Computed values

Calculations on CrHfTe (P4/nmm) with r²SCAN+rVV10 yield a magnetic moment of 0.00 μB/atom.

With r²SCAN+rVV10, we obtain for AlO5W (No. 25) (remark: the magnetic order is undecided) a largest atom-resolved magnetic moment of 0.55 Bohr magnetons, a magnetization of 0.07 T and an energy by which FM order is favored over the best competing order of 0.0 meV per magnetic atom.

Calculations on BeBrCl (No. 36) with rev-vdW-DF2 yield a ρ of 3.07 g/cm³ and a formation energy ΔEcp relative to the most competing phases of 6 meV/atom.

With r²SCAN+rVV10, we obtain for the (100) face of Cr2Mn2Mo (No. 139) a work function φ of 3.94 eV.

With r²SCAN+rVV10, we obtain for SSb4Tl2 (No. 166) a formation energy from the elements of -0.14 eV per atom.

With PBEsol+DMFT at 600 K with a fixed double counting, paramagnetic, we obtain for Mn2FeS3 (I-4m2) (double counting: fixed, bands: pbesol, kelvin: 600) an Eg (DMFT, paramagnetic) of 0.0 eV, a maximum persistent local moment μ_loc (one Cartesian component, paramagnetic DMFT) of 4.39 Bohr magnetons and a largest equal-time local moment ⟨m_z²⟩^(1/2) from dynamical mean-field theory (DMFT) of 4.45 Bohr magnetons.

Calculations on Ge2ScZn (No. 129) (without spin polarization) with DFT-r2SCAN yield an atomic volume of 17.2 A^3/atom.

With DFT-r2SCAN, we obtain for P4ScY3 (No. 166) a formation energy from the elements of -1.81 eV per atom.

With DFT-r2SCAN, we obtain for AlSi2Y2 (No. 71) a magnetic moment of 0.00 μB/atom.

Calculations on Ni2BeSi (P21) with DFT-r2SCAN yield a bulk modulus B0 of 204 GPa.

Calculations on the (213) face of AgCuI2 (No. 122) with r²SCAN+rVV10 yield a surface energy σ of 0.25 J m⁻².

With a learned potential, on a structure that the potential relaxed and DFT didn't, we obtain for Cs2NiP (No. 63) a MLIP-relaxed volume (no DFT relaxation) of 30.78 A^3/atom, an energy of formation ΔEf from a machine-learned interatomic potential at the geometry optimized with that potential rather than DFT of -0.279 eV per atom and an energy relative to competing phases from a machine-learning potential, on a geometry optimized with the potential but not with DFT of 97 meV/atom.

With DFT-r2SCAN, we obtain for Ba2O8Ru3 (No. 12) (remark: not an altermagnet) a maximum spin polarization of the current over all directions of 0.00 %, a maximum altermagnetic spin splitting of 0.00 eV and an average altermagnetic spin splitting of 0.000 eV.

With r²SCAN+rVV10, we obtain for NiSbSi2 (No. 129) a formation energy from the elements of 0.05 eV per atom.

With DFT-r2SCAN, we obtain for the (100) face of GaLi2Mn2Te5 (No. 4) a work function φ of 5.31 eV.

Calculations on Gd3O6Ti (No. 36) with r²SCAN+U yield an atomic volume of 14.1 A^3/atom.

Calculations on Cr3O6W (No. 148) with r²SCAN+U yield a computed VBM–CBM gap of 2.42 eV.

With r²SCAN+U, we obtain for Li7Mn20O40 (P1) a magnetic moment of 0.00 μB/atom.

Calculations on the (100) face of Co4Pd12S7 (No. 217) with DFT-r2SCAN yield a surface energy σ of 1.24 J m⁻².

With DFT-PBEsol, we obtain for Pt2CuBe (Fm-3m) an atomic volume of 12.3 A^3/atom.

Calculations on HfO5Zn3 (No. 194) with DFT-r2SCAN yield a magnetic moment of 0.00 μB/atom.

With r²SCAN+rVV10, we obtain for As4BiCd4K (No. 10) a magnetic moment of 0.00 μB/atom.

With HSE06+D3, we obtain for Re(NH3)2O(OH)2·2H2O (No. 5) a formation energy from the elements of -0.83 eV per atom.

With DFT-r2SCAN, we obtain for Ca3O5Zr (No. 26) (without spin polarization) an atomic volume of 13.6 A^3/atom.

With DFT-r2SCAN, we obtain for YCu5O4 (C2/c) a magnetic moment of 0.00 μB/atom.

With r²SCAN+U, we obtain for Al2Li3MnNbO7 (No. 156) an atomic volume of 9.0 A^3/atom.

With DFT-r2SCAN, we obtain for thortveitite-type In2O7Si2 a magnetic moment of 0.00 μB/atom.

With r²SCAN+rVV10, we obtain for ordered Mg0.5Cd0.5Sb (No. 131) a magnetic moment of 0.00 μB/atom.

Calculations on K2NaScAl2V8Si14O46 (P1) with r²SCAN+U+rVV10 yield an atomic volume of 17.1 A^3/atom.

With DFT-r2SCAN, we obtain for Cs3Mn2Se4 (No. 15) a magnetic moment of 0.00 μB/atom.

With DFT-r2SCAN, we obtain for Y2CuHfO6 (P21/c) an atomic volume of 12.1 A^3/atom.

Calculations on BIr2 (No. 11) with DFT-r2SCAN yield an atomic volume of 12.4 A^3/atom.